Simulation summary

formula	space group	method	result
Ba5Sr6	Immm	r2SCAN	magnetic polarization J 0.003 T; spin polarization of the density of states at the Fermi level 12 %
Ca₇V₃N₉	No. 11	r2SCAN	average Ca Bader charge 1.46 e; average V Bader charge 1.71 e; average N Bader charge -1.71 e